{"compound": "orthorhombic Cs2SO4", "method": "HSEsol", "remark": "without LO-TO splitting", "highest phonon wavenumber at q = 0 (without LO–TO splitting) [cm-1]": 1179}